First-principles data

AlGa5Se3S3, sheet
functional: PBE
remark: doubtful
valence band maximum below the vacuum level: 5.55 eV

InAl$_2$GaSe$_6$ [Cm], nanosheet, 2 monolayers
functional: HSE06@PBE
remark: doubtful
valence band maximum below the vacuum level: 6.28 eV

ordered InSe$_{0.5}$S$_{0.5}$ [P6$_3$mc], nanosheet, 1-layer-thick film
functional: HSE06@PBE
remark: doubtful
valence band maximum below the vacuum level: 6.78 eV

stishovite (SiO2) [P42/mnm], (001) surface, 6.7 Å film
functional: HSE06
valence band maximum below the vacuum level: 8.01 eV
measured: SiO2 (amorphous): ionisation energy = 9.4 eV

WSSe, neutral Se-site vacancy in a sheet, supercell of 36 atoms at an in-plane biaxial strain of -1%
functional: LDA
remark: doubtful
valence band maximum below the vacuum level: 5.38 eV

M-type lutetium orthotantalate, (010)-oriented surface, 16.3 Å thin film
functional: PBE
valence band maximum below the vacuum level: 7.16 eV

BiSbSeTe$_2$, neutral Sb-on-Bi antisite defect (next to 3 Se and 3 Te) in a sheet, 20 atoms per supercell
functional: SCAN
remark: doubtful
valence band maximum below the vacuum level: 5.92 eV

monoclinic hafnium dioxide, (010)-oriented surface, 5.2 Å thin film
functional: RPBE
valence band maximum below the vacuum level: 3.50 eV

wurtzite CdS [P63mc], (10-10) surface, 14.3 Å film
functional: PBE
valence band maximum below the vacuum level: 5.90 eV
measured: CdS (P63mc): ionisation energy = 7.21 eV

GeSc$_2$Te$_4$ [I$\bar{4}$m2], (100)-oriented surface, 5.8 Å thin film
functional: PBE
valence band maximum below the vacuum level: 4.89 eV

WMoSe$_3$Te [Pmc2$_1$], nanosheet, 2 monolayers
functional: PBE
remark: doubtful
valence band maximum below the vacuum level: 5.26 eV

vacancy-ordered double perovskite cesium hexachlorostannate(IV), (110)-oriented surface, 11.0 Å thin film
functional: vdW-DF-cx
valence band maximum below the vacuum level: 7.04 eV

magnesium tin nitride [P3m1], (11$\bar{2}$0)-oriented surface, 3.4 Å thin film
functional: rev-vdW-DF2
valence band maximum below the vacuum level: 5.85 eV

Ga$_3$P$_2$As [P3m1], (11$\bar{2}$0)-oriented surface, 5.8 Å thin film
functional: LDA
valence band maximum below the vacuum level: 5.42 eV

dithallium oxide, N replacing O in a sheet, with 11.1% nitrogen
functional: PBEsol
valence band maximum below the vacuum level: 4.62 eV

zinc-blende GaN [F-43m], (110) surface, 4.8 Å film
functional: PBE+D3(BJ)
valence band maximum below the vacuum level: 5.52 eV
measured: GaN (P63mc): ionisation energy = 7.5 eV (p-type; sum of electron affinity and band gap)